DFT results

ordered In0.6Ga0.4P0.6Sb0.4 in Cm, no. 8, neutral P-on-Ga antisite defect (site 2 of 2), 30-atom supercell, referenced to the pure elements / GGA-PBE / defect formation energy 2.01 eV